Computed values

Sc₆PdP₂S₃ (space group C2/m, #12) by r2SCAN -> formation energy -1.74 eV/atom
La₂PdAu₃Ge₄ (space group P4mm, #99) by r2SCAN -> formation energy -0.72 eV/atom
CaAg₂GeSi (space group I4mm, #107) by r2SCAN -> formation energy -0.31 eV/atom
half-Heusler VRuSb by r2SCAN -> formation energy -0.32 eV/atom
SrHfP₂ (space group R3m, #160) by r2SCAN -> formation energy -1.32 eV/atom
LaRhCuSn₂ (space group P4/nmm, #129) by r2SCAN -> formation energy -0.67 eV/atom
Pd₄Al₃ (space group R-3, #148) by r2SCAN -> formation energy -0.83 eV/atom
BaNi₅Ge₃ (space group Cmcm, #63) by r2SCAN -> formation energy -0.40 eV/atom
AuTeSe (space group P2/c, #13) by r²SCAN+rVV10 -> formation energy -0.06 eV/atom
CsNaZrCl₆ (space group P-31c, #163) by r²SCAN+rVV10 -> formation energy -2.24 eV/atom
Zr4Mn (space group I4/m) by r2SCAN -> formation energy 0.07 eV/atom
ScPu₂Cl₆ (space group C2/m, #12) by r²SCAN+rVV10 -> formation energy -2.23 eV/atom
NaBiCu2F8 (space group I422) by r²SCAN+U -> formation energy -2.34 eV/atom
GdNi₁₂B₆ (space group Cmc2₁, #36) by r2SCAN -> formation energy -0.40 eV/atom
CaZn3Ga2 (space group Immm) by r2SCAN -> formation energy -0.26 eV/atom
LiTlMgBr₄ (space group P2₁/m, #11) by r²SCAN+rVV10 -> formation energy -1.43 eV/atom
V6Mn5Co (space group Immm) by r2SCAN -> formation energy -0.17 eV/atom
V2PtSi2 (space group P4/mbm) by r2SCAN -> formation energy -0.64 eV/atom
Ce2ThO6 (space group Immm) by r2SCAN -> formation energy -3.87 eV/atom
Cs4SnCl6 (space group R-3c) by r²SCAN+rVV10 -> formation energy -2.05 eV/atom
Ba₂MgAg₃Zn₄ (space group P-4m2, #115) by r2SCAN -> formation energy -0.17 eV/atom
Ca₂Rh₅Ga₄ (space group Fmmm, #69) by r2SCAN -> formation energy -0.68 eV/atom
Li₂(OH)At (space group Pnma, #62) by r2SCAN -> formation energy -1.48 eV/atom
KAgZrSeS₂ (space group P2₁/m, #11) by r2SCAN -> formation energy -1.36 eV/atom